First-principles data

According to PBE+U, LiFeO2 in Fd-3m has a magnetic moment of 1.25 Bohr magnetons per atom.
At the DFT-PBEsol level, NbFe6Ge6 in P6/mmm, no. 191 shows a magnetic moment of 0.61 Bohr magnetons per atom.